DFT results

amorphous Si3N4 capped with amorphous Al2O3, mean line of the regular Si atoms inside the amorphous Si3N4 in a stack by PBEsol ΔSCF on HSE06 geometries (remark: one small model of the interface) => Si 2p photoelectron binding energy Eb (from the a-Si3N4 valence-band top, scale anchored to one experimental line) 101.04 eV
SiO2 on (001) silicon under 1.5% in-plane biaxial compression, mean line of the regular Si atoms inside the amorphous SiO2 in a stack by HSE06 ΔSCF (remark: one small model of the interface; includes this model's interface dipole) => Si 2p binding energy relative to the Si valence band maximum, calibrated to one measured line 103.37 eV
amorphous SiO2 capped with amorphous Hf0.5Zr0.5O2, mean line of the regular Si atoms inside the amorphous SiO2 in a stack by r2SCAN ΔSCF on HSE06 geometries (remark: one small model of the interface) => Si 2p photoelectron binding energy Eb (from the a-Hf0.5Zr0.5O2 valence-band top, scale anchored to one experimental line) 100.86 eV
W(110)/a-SiO2/W(110) MIM structure with 1.8 added oxygen atoms per nm², mean line of the regular Si atoms 3 to 5.5 Å from the metal in the amorphous SiO2 in a stack by LAK ΔSCF on r2SCAN geometries (remark: one small model of the interface; the stack has a lower, rebuilt form; the oxide's binding energies are probably too high) => BE(Si 2p) from the Fermi level after calibration against a single measured line 103.51 eV